DFT results

Rb2CuMnCl6 in P4_2/mnm, no. 136 by DFT-PBE => mean atomic volume 26 A^3/atom
PbMg(CO3)2 in R-3, no. 148 by DFT (r2SCAN) => net magnetization 0.0 μB per atom
Lu2NiMnO6 in R3, no. 146 by r2SCAN+U => ΔHf -2.8 eV/atom
Rb2MoF6 in I4/mmm, no. 139 by r2SCAN+U (remark: the magnetic order is undecided) => net magnetization 0.2 μB per atom
LaPCl in P21/c by DFT (r2SCAN) => high-frequency dielectric constant ε∞ (r2SCAN) 7.82
NaPaF6 in P4_2/m, no. 84 by r2SCAN+rVV10 => ΔHf -3.9 eV/atom
BaPbF6 in R-3m by hybrid DFT (HSE06) => ΔHf -2.8 eV/atom
Ag3PS4 in Pmn2_1, no. 31 by r2SCAN+rVV10 => calculated density 4.80 g/cc, cohesive energy of the solid 3.42 eV/atom